Simulation summary

Q: What does HSE06 give for Cu2GeTe2Se (Cmc21)?
A: The theoretical band gap is 0.4 eV.

Task: estimate the r²SCAN result for Y2HfN3 (Immm, No. 71).
Answer: G-modulus 152 GPa, Young's modulus E 364 GPa, Poisson's ratio ν 0.20, calculated density 8.22 g/cm³, modulus of hydrostatic compression 203 GPa and AU 0.02

Q: What does r²SCAN give for CaZn3In (Cmme)?
A: The perceptual lightness L* is 82, the CIELAB a* is -3, the colour coordinate b* is 8 and the CIELAB chroma C* is 8.

Q: What does r²SCAN give for LaZr3N4 (P6_3/mmc, No. 194)?
A: The volume-normalized absorption cross section of a small nanosphere in water (400–700 nm) is 44 μm²/μm³ and the volume-normalized absorption cross section of a small nanosphere in water (700–1350 nm) is 3.4 μm²/μm³.

Task: estimate the r²SCAN result for Sr3Ni2Ga9 (Immm).
Answer: V/N 20 A^3/atom

Task: estimate the r2SCAN+U+rVV10 result for Tl2MnCrBr6 (I4/m, No. 87).
Answer: size of the spin moment per manganese atom with spin-orbit interaction included 4.50 μ_B and size of the spin moment per chromium atom with spin-orbit interaction included 3.59 μ_B

Q: What does r²SCAN give for AgZnPS4 (Pna2_1, No. 33)?
A: The G-modulus is 21.5 GPa, the Young's modulus E is 55.1 GPa, the Poisson's ratio ν is 0.28, the calculated density is 3.77 g/cm³, the modulus of hydrostatic compression is 41.2 GPa and the AU is 0.21.
When AgZnPS4 (Pna21) is measured, the density is 3.829 g/cm³ (orthorhombic, calculated from X-ray cell).

Q: What does r²SCAN give for ZnInGa5 (P4/mmm, No. 123)?
A: The number of electrons in occupied 3d states per Zn atom is 9.9, the zinc 3d band centre (filled states only, Fermi level at zero) is -7.90 eV, the number of electrons in occupied 5s states per In atom is 1.1, the indium 5s band centre (filled states only, Fermi level at zero) is -4.88 eV, the number of electrons in occupied 5p states per In atom is 1.7 and the indium 5p band centre (filled states only, Fermi level at zero) is -4.76 eV.

Task: estimate the r²SCAN result for AgGeTaO5 (C2/c, No. 15).
Answer: number of electrons in occupied 5d states per Ta atom 2.3, Ta 5d-band center vs. VBM (occupied states) -4.84 eV, number of electrons in occupied 2p states per O atom 5.0 and O 2p-band center vs. VBM (occupied states) -3.50 eV

Task: estimate the r²SCAN result for NiCu6 (R-3m).
Answer: average interband dielectric loss factor ε″ over the 800–2500 nm band 28

Task: estimate the r2SCAN+rVV10 result for La7GaBi2N2 (I4/mmm, No. 139).
Answer: number of electrons in occupied 4p states per Ga atom 2.2, gallium 4p band centre (filled states only, Fermi level at zero) -1.22 eV, number of electrons in occupied 6s states per Bi atom 1.6, bismuth 6s band centre (filled states only, Fermi level at zero) -11.00 eV, number of electrons in occupied 6p states per Bi atom 3.7 and bismuth 6p band centre (filled states only, Fermi level at zero) -2.59 eV

Q: What does r2SCAN+rVV10 give for C6H2NF5 (Cc, No. 9)?
A: The EFG Vzz (N) is -9.23 ×10²¹ V/m², the EFG asymmetry parameter η at the N site is 0.31, the N NQCC (absolute value) is 4.56 MHz and the highest nuclear quadrupole resonance frequency of nitrogen is 3.77 MHz.

Q: What does r²SCAN give for the 193Ir Mössbauer parameters of Y5IrSe4 (I4/mmm, No. 139)?
A: The Ir Mössbauer isomer shift with respect to iridium metal is 3.13 mm/s.

Task: estimate the HSE06 result for Ba3YFe2O9 (P-3m1, No. 164).
Answer: largest unsigned sphere-projected magnetic moment among iron sites 3.29 μ_B

Task: estimate the r²SCAN result for Nb6RhZn (I4/mmm, No. 139).
Answer: average Bader volume of Nb 16.6 Å3, average Bader volume of Rh 21.2 Å3 and average Bader volume of Zn 15.5 Å3

Q: What does r2SCAN+rVV10 shifted to the HSE06 gap give for Rb4LaAc3S8 (R-3m, No. 166)?
A: The ordinary refractive index at 589 nm is 2.20 and the refractive index along the c axis at 589 nm is 2.09.

Q: What does r²SCAN give for BaCa2Ag6 (P6/mmm)?
A: The width of the energy range where the principal components of Re ε differ in sign is 0.00 eV and the average interband dielectric loss factor ε″ over the 800–2500 nm band is 23.

Q: What does r²SCAN give for CuIn5S8 (C2)?
A: The elastic stiffness constant C46 is 0.1 GPa.

Q: What does r²SCAN give for Ta4GeC2As (P-6m2, No. 187)?
A: The elastic stiffness constant C11 is 360 GPa, the elastic stiffness constant C12 is 143 GPa, the elastic stiffness constant C13 is 172 GPa, the elastic stiffness constant C33 is 389 GPa and the elastic stiffness constant C44 is 196 GPa.

Q: What does r²SCAN give for PdAu2Sn6 (C2/m)?
A: The g(EF) is 0.34 per eV per atom.

Q: What does r²SCAN give for Na3PS3 (P2_13, No. 198)?
A: The energy separation between the two highest valence bands is 0.00 eV.

Q: What does r²SCAN give for ordered TlCd0.5Zn0.5F3 (P4/mmm, No. 123)?
A: The electron effective mass for density of states calculations is 0.57 m_0, the effective density of states at the conduction band edge at 300 K is 1.1e+19 cm^-3, the splitting between the lowest and second-lowest conduction bands is 1.24 eV, the effective mass of holes is 0.94 m_0, the hole DOS effective mass is 2.2 m_0 and the effective density of states in the valence band at 300 K is 8e+19 cm^-3.

Task: estimate the r²SCAN result for MoPt2 (Cmcm).
Answer: ε″ (interband, 3 eV) 30 and ε″ (interband, 5 eV) 10

Task: estimate the r²SCAN result for NaAc2PtO6 (P2_1/c, No. 14).
Answer: magnetisation μ0M 0.083 T and degree of spin polarisation at the Fermi energy -99 %

Task: estimate the r²SCAN result for Nb5W (Cmmm, No. 65).
Answer: V/N 18 A^3/atom

Task: estimate the r2SCAN+rVV10 result for NaUO3Cl (P2_1/m, No. 11).
Answer: heat of formation -2.9 eV atom⁻¹

Task: estimate the r²SCAN result for La4SnGeO (Cmcm, No. 63).
Answer: worst-axis ρ0λ 42.2 ×10⁻¹⁶ Ω m² and degree of spin polarization of the current 9 %

Q: What does r²SCAN give for Mg5Ag2 (Ibam, No. 72)?
A: The reflectivity for light of wavelength 450 nm is 81 %, the reflectivity for light of wavelength 550 nm is 83 %, the reflectivity for light of wavelength 633 nm is 83 % and the reflectivity for light of wavelength 650 nm is 82 %.

Task: estimate the r2SCAN+rVV10 shifted to the HSE06 gap result for CeSnBr6 (C2/m, No. 12).
Answer: principal refractive index at 589 nm (50° from a) 2.05, refractive index n for 589 nm light polarised at 34° to the c axis 2.83 and nb(589 nm) 2.16

Q: What does r²SCAN give for Li2AgAsO4 (I-42m, No. 121)?
A: The closest As–O contact distance is 1.70 Å, the closest Li–O contact distance is 2.00 Å and the closest Ag–O contact distance is 2.35 Å.

Q: What does r²SCAN give for CaScIn (P6_3/mmc, No. 194)?
A: The EFG Vzz (Ca) is -0.40 ×10²¹ V/m², the EFG asymmetry parameter η at the Ca site is 0.00, the Ca NQCC (absolute value) is 0.399 MHz, the highest nuclear quadrupole resonance frequency of calcium is 0.086 MHz, the EFG Vzz (Sc) is 1.28 ×10²¹ V/m² and the EFG asymmetry parameter η at the Sc site is 0.00.

Task: estimate the r2SCAN+rVV10 result for GaTe (R3m).
Answer: average electron effective mass 0.27 m_0